Relaxed structures from a DFT study of Al(CH3)F adsorbed on Rh(100)

They can include metastable forms and reference structures, such as a clean host or a free molecule. Learned potentials proposed many of the starting structures, and made any amorphous part.

A slab (AlCFH3Rh80), relaxed in rev-vdW-DF2 with the first 48 atoms held:
86
Lattice="10.7803 0 0 0 10.7803 0 0 0 25" pbc="T T F"
Rh 0 0 6
Rh 2.695 0 6
Rh 5.39 0 6
Rh 8.085 0 6
Rh 0 2.695 6
Rh 2.695 2.695 6
Rh 5.39 2.695 6
Rh 8.085 2.695 6
Rh 0 5.39 6
Rh 2.695 5.39 6
Rh 5.39 5.39 6
Rh 8.085 5.39 6
Rh 0 8.085 6
Rh 2.695 8.085 6
Rh 5.39 8.085 6
Rh 8.085 8.085 6
Rh 1.347 1.347 7.906
Rh 4.043 1.347 7.906
Rh 6.738 1.347 7.906
Rh 9.433 1.347 7.906
Rh 1.347 4.043 7.906
Rh 4.043 4.043 7.906
Rh 6.738 4.043 7.906
Rh 9.433 4.043 7.906
Rh 1.347 6.738 7.906
Rh 4.043 6.738 7.906
Rh 6.738 6.738 7.906
Rh 9.433 6.738 7.906
Rh 1.347 9.433 7.906
Rh 4.043 9.433 7.906
Rh 6.738 9.433 7.906
Rh 9.433 9.433 7.906
Rh 0 0 9.811
Rh 2.695 0 9.811
Rh 5.39 0 9.811
Rh 8.085 0 9.811
Rh 0 2.695 9.811
Rh 2.695 2.695 9.811
Rh 5.39 2.695 9.811
Rh 8.085 2.695 9.811
Rh 0 5.39 9.811
Rh 2.695 5.39 9.811
Rh 5.39 5.39 9.811
Rh 8.085 5.39 9.811
Rh 0 8.085 9.811
Rh 2.695 8.085 9.811
Rh 5.39 8.085 9.811
Rh 8.085 8.085 9.811
Rh 1.354 1.331 11.711
Rh 4.042 1.345 11.726
Rh 6.739 1.351 11.735
Rh 1.351 4.042 11.721
Rh 4.038 4.043 11.724
Rh 4.04 6.741 11.725
Rh 6.736 6.738 11.733
Rh 1.353 6.753 11.711
Rh 1.341 9.432 11.733
Rh 4.039 9.433 11.725
Rh 6.741 9.434 11.734
Rh 9.43 9.433 11.74
Rh 9.415 1.358 11.753
Rh 6.737 4.045 11.757
Rh 9.425 4.041 11.754
Rh 9.412 6.725 11.756
Rh 0.034 2.678 13.548
Rh 2.688 2.69 13.547
Rh 5.351 2.674 13.537
Rh 2.687 5.396 13.547
Rh 5.347 5.414 13.537
Rh 2.693 0.001 13.553
Rh 0.033 5.401 13.551
Rh 0.005 8.086 13.557
Rh 2.692 8.085 13.553
Rh 5.387 8.093 13.554
Rh 8.078 8.098 13.563
Rh 0.006 10.778 13.556
Rh 5.388 10.773 13.554
Rh 8.08 10.772 13.564
Rh 8.099 2.678 13.681
Rh 8.103 5.415 13.672
Al 9.681 4.03 15.284
H 6.688 3.164 15.431
C 7.44 3.995 15.45
H 6.813 4.928 15.392
H 7.857 3.984 16.476
F 10.059 4.043 16.912

A slab (AlCFH3Rh80), relaxed in rev-vdW-DF2 with the first 48 atoms held:
86
Lattice="10.7803 0 0 0 10.7803 0 0 0 25" pbc="T T F"
Rh 0 0 6
Rh 2.695 0 6
Rh 5.39 0 6
Rh 8.085 0 6
Rh 0 2.695 6
Rh 2.695 2.695 6
Rh 5.39 2.695 6
Rh 8.085 2.695 6
Rh 0 5.39 6
Rh 2.695 5.39 6
Rh 5.39 5.39 6
Rh 8.085 5.39 6
Rh 0 8.085 6
Rh 2.695 8.085 6
Rh 5.39 8.085 6
Rh 8.085 8.085 6
Rh 1.347 1.347 7.906
Rh 4.043 1.347 7.906
Rh 6.738 1.347 7.906
Rh 9.433 1.347 7.906
Rh 1.347 4.043 7.906
Rh 4.043 4.043 7.906
Rh 6.738 4.043 7.906
Rh 9.433 4.043 7.906
Rh 1.347 6.738 7.906
Rh 4.043 6.738 7.906
Rh 6.738 6.738 7.906
Rh 9.433 6.738 7.906
Rh 1.347 9.433 7.906
Rh 4.043 9.433 7.906
Rh 6.738 9.433 7.906
Rh 9.433 9.433 7.906
Rh 0 0 9.811
Rh 2.695 0 9.811
Rh 5.39 0 9.811
Rh 8.085 0 9.811
Rh 0 2.695 9.811
Rh 2.695 2.695 9.811
Rh 5.39 2.695 9.811
Rh 8.085 2.695 9.811
Rh 0 5.39 9.811
Rh 2.695 5.39 9.811
Rh 5.39 5.39 9.811
Rh 8.085 5.39 9.811
Rh 0 8.085 9.811
Rh 2.695 8.085 9.811
Rh 5.39 8.085 9.811
Rh 8.085 8.085 9.811
Rh 1.347 1.347 11.733
Rh 6.742 1.343 11.744
Rh 9.428 1.343 11.737
Rh 4.037 1.356 11.725
Rh 1.349 4.044 11.731
Rh 4.044 4.044 11.736
Rh 6.737 4.041 11.736
Rh 9.432 4.042 11.733
Rh 1.349 6.739 11.736
Rh 4.036 6.731 11.727
Rh 6.738 6.736 11.733
Rh 9.441 6.732 11.725
Rh 1.346 9.432 11.736
Rh 4.041 9.433 11.733
Rh 6.741 9.436 11.735
Rh 9.429 9.437 11.744
Rh 0.017 0.003 13.554
Rh 2.703 0.003 13.555
Rh 8.108 0.024 13.617
Rh 0.001 2.696 13.555
Rh 2.697 2.694 13.556
Rh 5.388 2.688 13.559
Rh 8.088 2.713 13.554
Rh -0.001 5.392 13.556
Rh 2.696 5.391 13.557
Rh 5.388 5.387 13.556
Rh 8.088 5.398 13.556
Rh 2.692 8.083 13.556
Rh 5.394 8.089 13.559
Rh 8.071 8.085 13.567
Rh 10.773 8.083 13.559
Rh 5.39 10.766 13.566
Al 6.614 9.319 15.475
F 7.811 10.498 15.933
H 5.03 7.78 16.84
C 5.801 8.524 17.082
H 6.589 8.038 17.678
H 5.346 9.323 17.688

A slab (AlCFH3Rh80), relaxed in rev-vdW-DF2 with the first 48 atoms held:
86
Lattice="10.7803 0 0 0 10.7803 0 0 0 25" pbc="T T F"
Rh 0 0 6
Rh 2.695 0 6
Rh 5.39 0 6
Rh 8.085 0 6
Rh 0 2.695 6
Rh 2.695 2.695 6
Rh 5.39 2.695 6
Rh 8.085 2.695 6
Rh 0 5.39 6
Rh 2.695 5.39 6
Rh 5.39 5.39 6
Rh 8.085 5.39 6
Rh 0 8.085 6
Rh 2.695 8.085 6
Rh 5.39 8.085 6
Rh 8.085 8.085 6
Rh 1.347 1.347 7.906
Rh 4.043 1.347 7.906
Rh 6.738 1.347 7.906
Rh 9.433 1.347 7.906
Rh 1.347 4.043 7.906
Rh 4.043 4.043 7.906
Rh 6.738 4.043 7.906
Rh 9.433 4.043 7.906
Rh 1.347 6.738 7.906
Rh 4.043 6.738 7.906
Rh 6.738 6.738 7.906
Rh 9.433 6.738 7.906
Rh 1.347 9.433 7.906
Rh 4.043 9.433 7.906
Rh 6.738 9.433 7.906
Rh 9.433 9.433 7.906
Rh 0 0 9.811
Rh 2.695 0 9.811
Rh 5.39 0 9.811
Rh 8.085 0 9.811
Rh 0 2.695 9.811
Rh 2.695 2.695 9.811
Rh 5.39 2.695 9.811
Rh 8.085 2.695 9.811
Rh 0 5.39 9.811
Rh 2.695 5.39 9.811
Rh 5.39 5.39 9.811
Rh 8.085 5.39 9.811
Rh 0 8.085 9.811
Rh 2.695 8.085 9.811
Rh 5.39 8.085 9.811
Rh 8.085 8.085 9.811
Rh 6.736 1.347 11.736
Rh 9.431 1.348 11.733
Rh 1.351 1.351 11.735
Rh 4.039 1.352 11.744
Rh 1.352 4.039 11.744
Rh 4.038 4.038 11.737
Rh 6.737 4.042 11.733
Rh 9.427 4.051 11.725
Rh 1.347 6.736 11.736
Rh 4.042 6.737 11.733
Rh 6.739 6.739 11.731
Rh 9.434 6.739 11.736
Rh 1.348 9.431 11.733
Rh 4.051 9.427 11.725
Rh 6.739 9.434 11.736
Rh 9.426 9.426 11.727
Rh 0.004 0.004 13.559
Rh 2.681 0 13.567
Rh 0 2.681 13.567
Rh 2.719 2.719 13.617
Rh 5.408 2.698 13.554
Rh 8.093 2.698 13.555
Rh 2.698 5.407 13.554
Rh 5.391 5.391 13.555
Rh 8.087 5.389 13.556
Rh 10.778 5.383 13.559
Rh 2.698 8.093 13.555
Rh 5.389 8.087 13.556
Rh 8.086 8.086 13.557
Rh 10.778 8.082 13.556
Rh 5.383 10.778 13.559
Rh 8.082 10.778 13.556
Al 1.23 1.228 15.476
F 2.417 2.417 15.932
H 10.438 10.459 16.842
C 0.431 0.422 17.083
H 10.761 1.217 17.698
H 1.223 10.712 17.671
